DFT results

Crystal & Space group & Functional & Remark & Highest zone-center phonon frequency [cm-1] \\
\hline
intermetallic Pt$_{5}$Cu$_{4}$ & I4/mmm, #139 & MEAM (force field) & without LO-TO splitting & 185 \\
intermetallic YRh$_{2}$Zn$_{4}$ & P4$_{2}$/mnm, #136 & PET-OMat-S (machine-learned potential) & without LO-TO splitting & 227 \\
zirconium niobium carbide Zr$_{2}$Nb$_{2}$C$_{3}$ & R-3m, #166 & GGA-PBEsol & without LO-TO splitting & 655 \\
intermetallic TiAu$_{3}$Zn$_{3}$ & R-3, #148 & GGA-PBEsol & without LO-TO splitting & 220 \\
intermetallic TiPt$_{5}$ & Cmmm, #65 & MEAM (force field) & without LO-TO splitting & 297 \\
intermetallic Pd$_{3}$NiZn$_{2}$ & Cmmm, #65 & PET-OMat-S (machine-learned potential) & without LO-TO splitting & 217 \\
intermetallic YScAgCu & P4mm, #99 & PET-OMat-S (machine-learned potential) & without LO-TO splitting & 192 \\
intermetallic RuRhPt$_{2}$Al$_{4}$ & P4mm, #99 & PET-MAD-S 1.6 (machine-learned potential) & without LO-TO splitting & 415 \\
Au3Ag2 & P4/m & GGA-PBEsol & without LO-TO splitting & 164 \\
intermetallic KPbBi & P6$_{3}$mc, #186 & PET-OMAD-S (machine-learned potential) & without LO-TO splitting & 122 \\
Ti7Cr6 & R-3m & PET-OMat-S (machine-learned potential) & without LO-TO splitting & 357 \\
intermetallic Pd$_{3}$Ni$_{2}$ & C2/c, #15 & SevenNet-l3i5 (machine-learned potential) & without LO-TO splitting & 229 \\
intermetallic Ti$_{3}$MoIr$_{2}$ & Cmmm, #65 & GGA-PBEsol & without LO-TO splitting & 298 \\
Mg2Cd3Se2Te3 & Imm2 & GGA-PBEsol & without LO-TO splitting & 288 \\
BaBePH & P3m1 & rVV10+SOC & without LO-TO splitting & 1506 \\
intermetallic Sr$_{2}$AgGa & P4/mmm, #123 & GGA-PBEsol & without LO-TO splitting & 122 \\
vanadium nickel silicide V$_{2}$NiSi$_{2}$ & C2/m, #12 & PET-OMat-S (machine-learned potential) & without LO-TO splitting & 490 \\
rubidium sodium phosphide Rb$_{2}$NaP & P6$_{3}$/mmc, #194 & BLYP & without LO-TO splitting & 159 \\
MgPb$_{3}$S$_{2}$Se$_{2}$ & R3m, #160 & GGA-PBEsol & without LO-TO splitting & 259 \\
HgZn4S3Te2 & R3m & Stillinger-Weber (force field) & without LO-TO splitting & 418 \\
GaAlNAs & Pmn2$_{1}$, #31 & PET-MAD-S 1.6 (machine-learned potential) & without LO-TO splitting & 622 \\
intermetallic Y$_{5}$AuCu$_{4}$ & P4/mmm, #123 & MACE-MPA-0 (machine-learned potential) & without LO-TO splitting & 138 \\
Na5Cl4Br & C2/m & GGA-PBEsol & without LO-TO splitting & 202 \\
zirconium gold arsenide Zr$_{4}$AuAs & P4/mcc, #124 & SevenNet-0 (machine-learned potential) & without LO-TO splitting & 241 \\
strontium indium arsenide Sr$_{2}$InAs$_{2}$ & Cmc2$_{1}$, #36 & GGA-PBEsol & without LO-TO splitting & 177 \\
intermetallic Ca$_{3}$PtAl$_{3}$Sn$_{2}$ & P-62m, #189 & GGA-PBEsol & without LO-TO splitting & 326 \\
intermetallic Ti$_{6}$Co$_{5}$Cu & Immm, #71 & r²SCAN & without LO-TO splitting & 314 \\
Sb$_{4}$STe$_{5}$ & Cm, #8 & SevenNet-0+D3(BJ) (machine-learned potential) & without LO-TO splitting & 207 \\
intermetallic Hf$_{6}$Fe$_{5}$Ni & Immm, #71 & r²SCAN & without LO-TO splitting & 240 \\
cobalt nickel telluride CoNi$_{2}$Te$_{2}$ & Ibam, #72 & GGA-PBEsol & without LO-TO splitting & 324 \\
intermetallic ScPdAuAg & I-4m2, #119 & GGA-PBEsol & without LO-TO splitting & 229 \\
intermetallic Ta$_{2}$MoCo$_{9}$ & P-3m1, #164 & GGA-PBEsol & without LO-TO splitting & 294 \\